First-principles data

According to DFT (r2SCAN), LiC6 (P6/mmm) has a V/N of 8 Å³ per atom.
At the HSE06 with independent particles level, spinel MgO₄Rh₂ (wavelength: 193) shows an absorption coefficient α at λ = 193 nm from the HSE06 band structure of 22.38 per μm, a HSE06 high-frequency dielectric constant in the independent-particle approximation of 4.98 and an Abbe number νd calculated with HSE06 bands of 17.1.
At the r²SCAN+rVV10 level, ZnRu2Te5 (Imm2) shows a ΔHf of -0.3 eV per atom.
At the DFT (r2SCAN) level, As₃Se₂ (R-3m) shows a 300 K resistivity of 8-nm-wide square nanowires from r2SCAN, corrected for spin-orbit interaction where applicable of 80.7 μΩ-cm, an electron Drude lifetime τD at T = 300 K from r2SCAN, with spin–orbit correction if any of 7.5 fs, a ρph(77 K) from Ziman's formula (r2SCAN, with any SOC correction) of 13.70 μΩ-cm, a plasma frequency (r2SCAN, with any SOC correction) of 3.09 eV, a phonon-limited TCR at 300 K (r2SCAN, including any SOC correction) of 0.347 % per K and a ρ_max/ρ_min over directions (r2SCAN, SOC-corrected where applicable) of 1.96.
According to DFT (r2SCAN), Ag4Zn (Pnma) has a ΔHf of 0.0 eV per atom.
At the r²SCAN+rVV10 level, LiMgP₇ (P2₁3) shows a volumetric mass density of 2.35 g/cc, a decomposition energy ΔEd (compound minus competing phases) of 45 meV/atom and a cohesive energy of 3.49 eV per atom.
At the DFT (r2SCAN) level, CdO₄ScY (Pnma) shows a V/N of 13 Å³ per atom.
According to DFT (PBEsol), AlSi₅Y₃ (P-62m) has a volumetric mass density of 4.24 g/cc, a decomposition energy ΔEd (compound minus competing phases) of 70 meV/atom and a Fermi-level density of states of 0.48 per eV per atom.
At the r²SCAN+U level, Co₂LiO₆V (Cmc2₁) shows a magnetic moment of 0.0 μ_B/atom.
According to DFT (r2SCAN), OSeZn₂ (I-42d) has a lattice contribution to the thermal conductivity at 300 K, maximized over direction (Boltzmann equation, r2SCAN functional) of 12.27 W m-1 K-1.
According to r²SCAN+rVV10, As₂BaO₇Pd (C2/m) has a V/N of 16 Å³ per atom.
At the hybrid DFT (HSE06) level, AsBaK (F-43m) shows a calculated minimum direct band gap of 1.95 eV.